{"compound": "monoclinic HfVI6", "space_group": "C2/m, No. 12", "system": "biaxially strained by +1.5% in the (0001) plane, cell otherwise fixed", "method": "HSE06+D3(BJ)", "total magnetic moment per atom [Bohr magnetons per atom]": 0.0}
{"compound": "tetragonal Ca2CuInS4", "space_group": "I-42m, No. 121", "method": "HSE06", "calculated band gap E_g [eV]": 2.2}
{"compound": "YZrLi2", "space_group": "Fm-3m", "system": "on the lattice of YZrZn2", "method": "r²SCAN", "average DOS within approximately ±0.2 eV of the Fermi level [states/eV per atom]": 1.188, "ħω_p (directional average) [eV]": 3.915, "orientation-averaged ρλ product [10⁻¹⁶ Ω m²]": 11.20}
{"compound": "tetragonal Ti5Pd", "space_group": "P4/mmm, No. 123", "method": "HSE06", "atomic volume [A^3/atom]": 17}